Simulation summary

1. InGaZnO$_{4}$ in a low-density amorphous state at 4.75 g/cm³, O atom (neighbours Ga at 1.94 Å (which has 4 O), Zn at 2.07 Å (4 O), In at 2.08 Å (4 O), Zn at 2.18 Å (4 O)), melt-quench model no. 8, without defects: LAK ΔSCF on r²SCAN geometries (remark: not checked against measurements; a learned potential made the glass) oxygen 1s core-level binding energy minus its mean value in the film without defects 0.48 eV
2. Nb2N in P-31m, Co migration by the vacancy mechanism, on Nb's site, paired with a vacancy of Nb: r²SCAN net atomic charge of Co from Bader analysis, lowest-energy state 0.20 e, m_Co, lowest-energy state 1.62 μ_B, relaxation volume in the lowest-energy state -8.5 Å3, minimum Co-N distance in the ground state 2.03 Å
3. a-Al$_{2}$O$_{3}$ (7.2 OH/nm²), reaction O-H* + GaCl3 → O-GaCl2* + HCl at a full inhibitor layer of (dimethylamino)trimethylsilane (bound by SiMe3(NMe2) + H* → SiC3H9* + C2H7N; 2.7 per nm²), less one molecule per cell,, A = 1.11 nm², P = 10 Pa: transition-state theory on optB88-vdW//r²SCAN+rVV10 (remark: not checked against measurements; from a constrained structure, not a true saddle; one patch of a glass that a learned potential made; the slab has a lower form; the true top may be higher; with estimated vibrations) log10 of the net rate per site in s⁻¹ at 150 °C, ignoring competing reactions -1.8, log10 of the net rate per site in s⁻¹ at 250 °C, ignoring competing reactions 1.0, log10 of the net rate per site in s⁻¹ at 350 °C, ignoring competing reactions 2.9
4. gas-phase reaction WOBr4 → WBr4 + O: ωB97M(2)//PBE0-D3(BJ) (remark: not checked against measurements) bond dissociation enthalpy (BDE) at 298 K 588.9 kJ/mol
5. elementary step CH$_{2}$CCHCH* + O* → CH$_{2}$CCHC* + OH* on Rh(111): rev-vdW-DF2 (remark: not checked against measurements) ΔE of reaction with adsorbates at infinite separation 0.25 eV
6. gas-phase ion-pair formation e⁻ + SiMe → Si⁺ + CH3⁻ + e⁻: CCSD(T)//ωB97X-D3(BJ) (remark: not checked against measurements) E$_{th}$ (thermochemical, 0 K) 10.99 eV
7. cassiterite (SnO$_{2}$), diffusion of interstitial carbon, path: the lowest for long-range travel along one line, charge +4: PBEsol (remark: a rival form or path lies close; not checked against measurements) lowest principal component of the activation elastic dipole tensor, transition state minus the orientation average of the ground state (positive if the crystal expands) -13.5 eV, intermediate principal value of the saddle-point elastic dipole tensor relative to the orientation-averaged ground state (positive = expansive) 2.9 eV, largest principal value of the saddle-point elastic dipole tensor relative to the orientationally averaged ground-state dipole tensor (positive for lattice expansion) 9.7 eV
8. TiN(111) covered by 2/3 ML O + 1/3 ML OH, both on the N sites that continue the bulk lattice, surface Ti atom (bonded to 2 O and 3 N, and to O of the adsorbate; 1.1 Å below the adsorbate-free surface's top heavy atom; one of 3 alike) beside reacted butanal (turned into C4H9O2 (with OH from the slab, on Ti)), 1.08 nm⁻² coverage: PBEsol ΔSCF on r²SCAN+rVV10 geometries (remark: its lab check passed, but had no case like this; an idealized termination; other products may be lower) binding energy offset of the titanium 2p3/2 photoemission peak from the substrate's own peak 0.22 eV
9. Si2Cl6 adsorbed on AlN(0001), with NH2 on three in four of the top Al atoms and NH3 on the rest, coverage 1.00 per nm², reacted: split into Si2NH2Cl5 (with NH2 from the surface, unbound) and Cl (on Al), 1 Si-Cl bond opened: r²SCAN+rVV10 (remark: not checked against measurements; the slab has an unscreened polarization field; other products may be lower) reactive adsorption energy relative to the gas-phase molecule (negative = exothermic) -1.46 eV
10. gas-phase dissociative ionization e⁻ + TiCl3(NMe2) → TiCl3⁺ + NMe2 + 2 e⁻: ωB97M-V//ωB97X-D3(BJ) (remark: not checked against measurements) E$_{th}$ (thermochemical, 0 K) 12.07 eV
11. amorphous InGaZnO_x (In/Ga/Zn molar ratio 4/1/1), In atom (neighbours O at 2.12, 2.15, 2.17, 2.26 and 2.30 Å; nearest metal Ga at 3.23 Å; 1.9 Å from the defect) at an O vacancy holding one H (charge 0; as H on metal; the missing O was bonded to 3 In and 1 Zn; nearest metals In at 1.9 Å, Ga at 1.9 Å, In at 2.5 Å, In at 3.0 Å and Zn at 3.0 Å): HSE06 on r²SCAN geometries (remark: not checked against measurements; a learned potential made the glass; the structure isn't a minimum in HSE06; it may ionize in a larger cell; this method's Ga and In couplings were 30 to 70% too small in two measured radicals; the isotropic part lacks core polarization; this form is never the stable one in HSE06) isotropic hyperfine interaction with the indium-115 nucleus 1320 MHz, ¹¹⁵In HFCC (smallest-magnitude principal component) 1265 MHz, principal value of A(¹¹⁵In) with the second-largest magnitude 1270 MHz, strongest principal hyperfine coupling to the indium-115 nucleus 1426 MHz
12. second intermediate in the aqueous cleavage of the Si-O bond of Si(OH)2F-OSiH3 (a cluster model of SiO2) by HF with H3PO4, 3 further explicit waters, etchant at 1 mol/L, its parts already together, associative path; at this point: adduct: ωB97M-V/SMD//B3LYP-D4 Wiberg bond order between the central Si and the leaving O 0.38, IAO partial charge of the central Si 1.98 e, net atomic charge of the leaving O from IAO population analysis -0.85 e